Calculated properties

The reaction Ru(dmpd)2 → C14H21Ru* + H* (by C-H scission; Ru(dmpd)2 = bis(2,4-dimethylpentadienyl)ruthenium) on bare C54-TiSi₂(001) slab (1.57 nm² cell) was studied in optB88-vdW//r2SCAN+rVV10 (remark: r2SCAN+rVV10 missed its lab check on barriers; a higher saddle may lie on the way; other bonds change too; the slab has a lower form), where its transition-state energy referenced to the reactants at infinite separation equals -2.26 eV.
the aqueous Si(CH₂SiH₃)(OH)₂-CH₂SiH₃ + HF reaction (Si-C cleavage, SiC or SiCO cluster model) (3 further explicit waters, etchant at 1 mol/L, dissociative path) was studied in PBE0-D3(BJ)/SMD//B3LYP-D4 (remark: this method missed its lab check), where its G_rel of the reactant complex (RC) at 25 °C, with the infinitely separated reactants set to zero equals 16.3 kJ/mol, its Gibbs energy of the first transition state relative to the separated reactants (Si-C breaks and H transfer, 25 °C) equals 143.3 kJ/mol, its Gibbs energy of the first intermediate relative to the separated reactants (with the bond broken and nothing in its place, 25 °C) equals 105.2 kJ/mol, its ΔG(separated reactants → TS2) at 25 °C with 2 H transfers in TS2 equals 120.2 kJ/mol, its second-intermediate free energy ΔG measured from the separate reactants at 25 °C (bond ruptured, nothing bound in its place) equals 120.3 kJ/mol and its Gibbs energy ΔG of the post-reactive complex relative to the reactants at infinite separation (25 °C) equals -77.9 kJ/mol.
S in place of Al at the RuAl(110) / TiN(111) (Ti-terminated) coincidence interface (substituting for Al 1.3 Å from the interface plane, one solute atom per 1.64 nm², matched at 13:21 surface cells, rotated by 11.3°, TiN strained by 1.7% and -1.2%) was studied in r2SCAN (remark: not checked against measurements; an idealized interface, with no sites tried inside the TiN), where its segregation energy from substitutional solution in the RuAl bulk (negative when the solute is bound) equals -0.47 eV.
Within DD-RSH-CAM, the Mn interstitial in baddeleyite-type hafnium oxide is found to have a shortest Mn–O separation, defect charge +4 of 1.80 Å, a shortest Mn–O separation, defect charge +3 of 1.83 Å, a shortest Mn–O separation, defect charge +2 of 1.89 Å, a shortest Mn–O separation, defect charge +1 of 2.03 Å, a shortest Mn–O separation, defect charge 0 of 2.05 Å and a shortest Mn–O separation, defect charge -1 of 2.06 Å.
ZrCp(NMe2)3 adsorbed on 4H-SiC(0001), with one H on each top Si atom (coverage 1.02 per nm², intact) was studied in ωB97M-V//r2SCAN+rVV10 (remark: not checked against measurements), where its adsorption energy, negative when adsorption is favourable equals -0.78 eV.
An O atom (neighbours Zn at 1.88 Å (which has 4 O), Ga at 1.93 Å (5 O), Zn at 1.93 Å (4 O)) in amorphous InGaZnO₄ cooled from the melt at 3 K/ps (defect-free, quenched sample 3) was studied in HSE06 ΔSCF on r2SCAN geometries (remark: not checked against measurements; a learned potential made the glass), where its O 1s core-level binding energy shift relative to the O average in the defect-free film equals -0.46 eV.
Within DD-PBE0 on r2SCAN+rVV10 geometries, a periodic (001) heterostructure of alternating B1-phase MgO and BeO layers (2 and 1 cation planes in turn, stress-free, space group Cc) (remark: not checked against measurements; the rock-salt cell is probably only metastable; functionals give different forms of the rock-salt cell; functionals give different space groups) is found to have a theoretical band gap of 7.80 eV.
The reaction BH2* + H* → BH* + H2(g) (elimination from an adsorbed fragment; the group's H leaves with the other site's H) at neighbouring atoms of two dimers in one row (Ge-BH2 and Ge-H) on otherwise H-saturated Si(001)(2×1) (2.36 nm² cell) was studied in transition-state theory on HSE06-D3(BJ)//r2SCAN+rVV10 with a ωB97M-V cluster correction (remark: not checked against measurements; a lower path may exist; other bonds change too; the surface rearranged as it relaxed), where its log₁₀ of the first-order rate constant for barrier crossing at 400 °C, in s⁻¹ equals -9.3, its log₁₀ of the first-order rate constant for barrier crossing at 600 °C, in s⁻¹ equals -3.8, its log₁₀ of the first-order rate constant for barrier crossing at 800 °C, in s⁻¹ equals -0.4 and its log₁₀ of the first-order rate constant for barrier crossing at 1000 °C, in s⁻¹ equals 2.0.
3C-SiC (F-43m) containing 3.0×10²¹ cm⁻³ of substitutional Bi_Si (6.25% of the Si sublattice) (periodic array of neutral dopants, at the undoped r2SCAN lattice, no spin-orbit coupling) was studied in r2SCAN (remark: not checked against measurements), where its band velocity renormalization v/v_undoped at the Fermi surface (corrected for Brillouin-zone folding) equals 0.97, its band-unfolding weight on the Fermi surface equals 96 %, its Bi contribution to the band at the Fermi level equals 10 % and its site-projected band weight at the Fermi surface (replaced atom, before doping) equals 4.7 %.
Within r2SCAN + spin-orbit coupling, TaPd (space group P4/nmm) (r2SCAN structure) is found to have a mean Fermi velocity vF of 5.78 ×10⁵ m/s.
The reaction N-Ti(NMe2)3* + NH3 → N-Ti(NH2)(NMe2)2* + HNMe2 (co-reactant's ligand exchange; following N-H* + Ti(NMe2)4 → N-Ti(NMe2)3* + HNMe2; the grafted Ti is bonded to one NH of the surface) on β-Si3N4(0001) with 6.0 NH2 and 6.0 NH per nm² (1.50 nm² cell) was studied in r2SCAN+rVV10 (remark: this method missed its lab check on barriers; includes a rearrangement after desorption), where its Ea,overall incl. desorption (largest energy increase from any state to a later one) equals 0.85 eV.
Within HSE06, As on Si's site next to interstitial F in alpha-quartz SiO2 (space group P3221) (in its lowest form at each charge) (remark: the supercell may bias an open shell's anisotropy; a charge isn't stable at this strain; not checked against measurements) is found to have a formation enthalpy change of the defect in charge state +1 with +2% equibiaxial strain in the (001) plane, Fermi energy at the valence-band edge of 13 meV.
The reaction Mo(C6H6)2 → C12H11Mo* + H* (by C-H scission, on the surface's metal atoms) at a full inhibitor layer of aniline (bound by aniline → C6H6N* + ½ H2; 4.5 per nm²), less one molecule per cell, on bare (100) face of TiN (1.78 nm² cell, gas at 10 Pa) was studied in transition-state theory on rev-vdW-DF2//r2SCAN+rVV10 (remark: not checked against measurements; a structure isn't fully relaxed; assumes that the H is carried off; other bonds change too; with estimated vibrations), where its log10 of the net rate per site in s⁻¹ at 150 °C, ignoring competing reactions equals -4.8, its log10 of the net rate per site in s⁻¹ at 250 °C, ignoring competing reactions equals -3.9 and its log10 of the net rate per site in s⁻¹ at 350 °C, ignoring competing reactions equals -3.2.
Within transition-state theory with Eckart tunneling on ωB97M-V//ωB97X-D3(BJ), the vapor-phase conversion of Al(C₂H₅)₃ and CH₃ into Al(C₂H₄)(C₂H₅)₂ and CH₄ by an abstraction mechanism is found to have a log10 of the bimolecular rate constant in cm³/(molecule·s) at 100 °C (high-pressure limit) of -18.4, a log10 of the bimolecular rate constant in cm³/(molecule·s) at 200 °C (high-pressure limit) of -17.4, a log10 of the bimolecular rate constant in cm³/(molecule·s) at 300 °C (high-pressure limit) of -16.7 and a log10 of the bimolecular rate constant in cm³/(molecule·s) at 400 °C (high-pressure limit) of -16.1.
The added Co atom (originally bonded to 3 Co) carrying 2 Cl and 1 NH3 on Co(0001) slab with an adatom (1.31 nm² cell) was studied in r2SCAN+rVV10 (remark: a state may be metastable), where its Co Bader charge equals 0.57 e, its net Bader charge of all ligands equals -1.12 e, its displacement of the Co atom away from the surface equals 0.14 Å, its shortest bond distance from the Co atom to the surface equals 2.26 Å and its Nb(Co–surface), remaining equals 3.
Within HISS, an O vacancy near the interface of amorphous SiO2 on amorphous InGaZnO4 (4.3 Å into the amorphous SiO2 from interface 2, at a site bonded to 2 Si, Fermi level at the VBM of amorphous InGaZnO4, against O2 molecules) (remark: one site in one model; includes a wider rearrangement of the stack; not converged with the cell's size; not checked against measurements) is found to have a ΔEf, charge state +2 of -1.37 eV.
InP (F-43m) with C on 1.56% of the P sites (3.1×10²⁰ cm⁻³) (periodic array of neutral dopants, at the undoped r2SCAN+rVV10 lattice, no spin-orbit coupling) was studied in LAK on r2SCAN geometries (remark: the same calculation in HSE06 missed its lab check), where its rigid-band blue shift of the absorption edge of the undoped host at the same hole density equals 0.209 eV, its rigid-band m*_opt of the dopant-free host at matched hole concentration equals 0.537 mₑ and its unscreened intraband plasma energy ħω_p of the dopant-free host with the Fermi level rigidly shifted to the same hole density equals 0.887 eV.
The Cl interstitial in cubic gallium arsenide (in the lowest form on its migration path) was studied in r2SCAN (remark: a rival form or path lies close; this method missed its lab check), where its ΔV_rel (q = +1, EF = EV) equals 27.2 Å3 and its V_rel (q = +1, EF = CBM) equals 45.0 Å3.
The reaction Hf(NMe2)4 → C8H23HfN4* + H* (by C-H scission; Hf(NMe2)4 = tetrakis(dimethylamido)hafnium) at a full inhibitor layer of methanesulfonic acid (bound by MeSO3H → CH3SO3* + ½ H2; 5.7 per nm²), less one molecule per cell, on bare Ru(0001) (1.57 nm² cell, gas at 10 Pa) was studied in transition-state theory on r2SCAN+rVV10 (remark: not checked against measurements; a product has no bond to the surface, and might desorb; the inhibitors move aside, over an unknown barrier; with estimated vibrations), where its log10(k_−1/s⁻¹) for the reverse step at 250 °C equals 8.0.
Within r2SCAN, an O atom (neighbours Ga at 1.93 Å (which has 4 O), Zn at 2.02 Å (3 O), Zn at 2.13 Å (4 O), In at 2.14 Å (5 O); 2.79 Å from the defect) at an O vacancy holding one H (charge +1; as H on metal; the missing O was bonded to 1 In, 1 Ga and 2 Zn; nearest metals Ga at 1.8 Å, Zn at 2.0 Å, Zn at 2.4 Å, In at 2.6 Å and Zn at 3.5 Å) in non-crystalline In–Ga–Zn oxide with [In]:[Ga]:[Zn] = 2:1:3 (remark: not checked against measurements; a learned potential made the glass; without the cell's charged background, about 0.2 eV higher per unit of positive charge; with the core hole its sign may differ) is found to have an initial-state contribution to the O 1s binding energy shift from the average over O atoms in the defect-free film of 0.76 eV and an initial-state ΔBE(O 1s) vs. the same atom without the defect of 0.28 eV.
Within r2SCAN+rVV10, the polar Pca2₁ phase of HfO₂ with 6.25 cat.% Si ((001) film at 0% biaxial strain, one quasi-random Hf30Si2O64 cell, single domain, axis 1 the long one and 3 along the polarization as counted from fluorite) (remark: not checked against measurements) is found to have a d33,eff of a clamped film along the film normal of -4.91 pm/V.
gaseous GaMe2(NC4H8) (name: dimethyl(pyrrolidino)gallium) was studied in ωB97M-V//ωB97X-D3(BJ), where its N 2p contribution to the hole orbital after ionisation without geometry relaxation equals 71 %, its H 1s contribution to the hole orbital after ionisation without geometry relaxation equals 13 %, its C 2p contribution to the hole orbital after ionisation without geometry relaxation equals 7 %, its Ga 4p contribution to the hole orbital after ionisation without geometry relaxation equals 6 % and its r_rms (ionized orbital, vertical ionization) equals 1.5 Å.
Within r2SCAN + a Boltzmann size-effect model, Li₂AuIn (space group F-43m) ((001) top surface, current along [110], single crystal with fully diffuse surfaces) (remark: not checked against measurements; its bulk resistivity comes from a calculation that missed its lab check) is found to have a 295 K resistivity of a 5 nm-thick film of 19.0 μΩ·cm, a 295 K resistivity of a 10 nm-thick film of 14.1 μΩ·cm and a 295 K resistivity of a 20 nm-thick film of 11.4 μΩ·cm.
Within HISS, a vacancy of Al in alpha-Al2O3 (space group R-3c) (net spin 2 μB at charge -1 and 1 μB at charge -2, in a metastable form at charge -1) (remark: such values missed their lab check) is found to have a vertical emission energy for recombination of a conduction band electron with the defect in charge state -1 of 5.57 eV, a vertical photoionisation energy for electron release from charge state -2 of 8.86 eV, a vertical photoluminescence energy for hole capture at charge -2 of 0.59 eV and a vertical photoionization energy for hole emission from charge state -1 of 3.88 eV.
Substitutional Sn in tungsten (space group Im-3m) was studied in PBEsol (remark: this method missed its lab check), where its principal value of the isotropic elastic dipole tensor, P (positive = expansive) equals 6.9 eV.
Within transition-state theory on r2SCAN+rVV10, one Co adatom on strained Cu(100) (εxx = εyy = +3%) (remark: not checked against measurements; the prefactor is assumed, and may be tenfold off) is found to have an adatom-surface atom exchange rate per path at 25 °C of 100 s⁻¹, an adatom-surface atom exchange rate per path at 100 °C of 13000 s⁻¹, an adatom-surface atom exchange rate per path at 250 °C of 3.6e+06 s⁻¹ and an adatom-surface atom exchange rate per path at 400 °C of 7.9e+07 s⁻¹.
Within ωB97X-D3(BJ), gaseous NiCl2(NH3)⁻ (doublet, anion of: amminedichloronickel) is found to have a shortest Ni–Cl bond length (central atom to ligand) of 2.237 Å, a longest center-to-ligand Ni–Cl distance of 2.256 Å, a Ni–N interatomic distance of 2.095 Å, a ∠Cl–Ni–Cl of 162 deg, a narrowest Cl–Ni–N angle of 95 deg and a largest ∠Cl–Ni–N of 102 deg.
Within r2SCAN, ZrO₂ (polar orthorhombic Pca2₁) doped with Y on 12.5% of the cation sublattice and charge-balanced by vacancies on 3.12% of O sites ((111) film at +2% biaxial strain, one quasi-random Zr28Y4O62 cell) (remark: not checked against measurements; the polar phase is strongly distorted; a more distorted form of the stress-free polar phase is lower; linear only in small fields) is found to have an average clamped static dielectric constant of 33.9, an out-of-plane static dielectric constant at fixed strain of 32.2, a static dielectric constant for E ∥ a (long axis), clamped cell of 22.6, a clamped static relative permittivity along b of 31.3 and a static relative permittivity εr along the polar c-axis at constant strain of 48.0.
I⁻ formation via the gas-phase ion-pair process CI + e → I⁻ + C⁺ + e was studied in B2GP-PLYP-D3(BJ)//ωB97X-D3(BJ) (remark: not checked against measurements), where its 0 K thermochemical limit for the reaction equals 11.00 eV.
Within r2SCAN+rVV10, NO adsorbed on hydroxylated hexagonal La2O3(0001), with 10.0 OH per nm² (coverage 0.83 per nm², intact) (remark: one of several forms of this termination; the surface is metastable, as it has a lower form) is found to have a shortest N-La bond length between adsorbate and surface of 2.88 Å and a maximum change in N–O bond length upon adsorption of 0.009 Å.
Interstitial Co in 3R-MoS2 (space group R3m) was studied in r2SCAN+rVV10 (remark: a lower state may be missing), where its no. of unpaired electrons for defect charge +1 equals 2, its no. of unpaired electrons for defect charge 0 equals 1, its no. of unpaired electrons for defect charge -1 equals 0.0, its Co site-projected magnetic moment inside the PAW augmentation sphere, defect charge +1 equals 1.70 μB and its Co site-projected magnetic moment inside the PAW augmentation sphere, defect charge 0 equals 0.85 μB.
Within PBEsol on r2SCAN+rVV10 geometries, a shorted metal-ferroelectric-metal structure of Pca2_1 Hf₀.₅Zr₀.₅O₂(001) with W(110) as top and bottom electrodes (8 cation planes thick, ordered alloy, bcc W strained to fit the film, abrupt single-domain model, polarization counted from cubic fluorite, with 1/6 O added for each outermost cation at its top interface, polarized away from the top interface) (remark: not checked against measurements; includes any change in the interface's reconstruction) is found to have an energy relative to the stoichiometric interface (O₂ reference at 0 K, uncorrected) of -3.82 eV per O added.